crystal  case  functional  remark  result
SiCl₂F₂(ads) → SiClF₂(ads) + Cl(ads) on Si-terminated Mo₅Si₃(110)  -  harmonic transition-state theory on rev-vdW-DF2  this method missed its lab check on barriers  decadic logarithm of the forward rate coefficient in s⁻¹ at 200 °C 6.9; decadic logarithm of the forward rate coefficient in s⁻¹ at 300 °C 7.8; decadic logarithm of the forward rate coefficient in s⁻¹ at 400 °C 8.4; log10(k_rev/s⁻¹) at 300 °C, per site at unit coverages -4.1; log10 of the reaction probability per gas-surface collision at 300 °C -5.7
rutile (TiO₂)  Ru replacing Ti, charge -1, spin 1/2, about D2h symmetry, nucleus: O with 3 Ti at 1.93 to 2.01 Å, 4.08 Å from the atom with the most spin, mean of 8 alike  DFT-HSE06  -  isotropic ¹⁷O HFCC -0.32 MHz; ¹⁷O dipolar hyperfine coupling T (A∥ = a_iso + 2T) -0.34 MHz; e²qQ/h for ¹⁷O 1.74 MHz; EFG asymmetry parameter η 0.85; net unpaired spin inside the atomic Voronoi polyhedron 0.001 electrons; p-orbital spin population in the atom's PAW sphere 0.001 electrons